Simulation summary

formula & symmetry & system & theory & theoretical E$_g$ [eV] & experiment \\
\hline
BaCa2LaNi & P4/mmm & - & WC & 0.00 & - \\
sodium disulfide (NaS) & R3m, rhombohedral & cell parameters taken from NaSe & HSE & 2.18 & - \\
CaZn$_4$SeTe$_4$ & Imm2, orthorhombic & - & HSE & 2.01 & - \\
nitinol (TiNi) & Pmma, orthorhombic & cell parameters taken from TiPd & HSE & 0.00 & unstrained TiNi (austenite, Pm-3m): band gap 0 eV (metallic, no gap) \\
α-SrSiO3 & C2/c & - & DD-r²SCANH & 8.59 & - \\
Na$_2$CrOCl$_5$ & Cm, monoclinic & - & r²SCAN & 1.19 & - \\
Na2Te5 & C2/m & - & r²SCAN & 0.16 & - \\
Be$_2$Hg$_2$Zn$_3$Te$_7$ (beryllium mercury zinc telluride) & R3m, rhombohedral & - & AM05 & 0.49 & - \\
intermetallic Rh$_3$Pt$_3$Au$_2$Zn$_4$ & I4/mmm, tetragonal & -2.4% [001] uniaxial strain & r²SCAN-L & 0.00 & - \\
RbCa$_2$Cl$_5$ (rubidium calcium chloride) & Immm, orthorhombic & [010], [100] shear strain component = +2.4% & mBEEF & 5.72 & - \\
Be3Hg2ZnS6 & P3m1 & - & r²SCAN & 0.64 & - \\
BaCaSnO$_4$ (barium calcium tin oxide) & Cmcm, orthorhombic & cell parameters taken from BaSrSnO$_4$ & HSE & 4.10 & - \\
Li$_2$ZnGeTe$_4$ & I-42m, tetragonal & - & HSE & 1.21 & - \\
Sc2ZnAl3 & P63/mmc & - & r²SCAN+D3(BJ)-ATM+SOC & 0.00 & - \\
Mg3BN3 & P63/m & - & HSE & 3.24 & - \\
La2CN2O2 & P-3m1 & - & DD-PBE0 & 5.83 & - \\